DFT results

Compound & Symmetry & Theory & Total magnetic moment per atom [Bohr magnetons per atom] \\
\hline
GaAlSb2 & #122 & HSE & 0.00 \\